First-principles data

Within PBEsol on HSE06 geometries, a substitutional W impurity at the Hf site (WHf) in ferroelectric orthorhombic HfO2 (charge -3, spin 1/2, about C1 symmetry, nucleus: O with 3 Hf at 2.03 to 2.15 Å, 3.11 Å from the atom with the most spin) (remark: the electron may be partly the host's own) is found to have an isotropic ¹⁷O hyperfine constant A_iso of -14.3 MHz, a uniaxial hyperfine constant b of the oxygen-17 nucleus (A∥ = a + 2b) of -3.56 MHz, an e²qQ/h for ¹⁷O of 1.65 MHz and an atomic spin population (Voronoi partitioning) of 0.034 electrons.